DFT results

trigonal titanium molybdenum platinum sulfide TiMo2PtS8 (space group P3m1) | PBE+D3(BJ) | cell volume per atom: 18 A^3/atom